Compound	Space group	Functional	Volume [Å^3/atom]
YNb$_2$Ru$_3$	P4/mmm, No. 123	OFR2	17
Ga$_7$P$_5$Sb$_2$	R3m, No. 160	PET-OMat-S (machine-learned potential)	23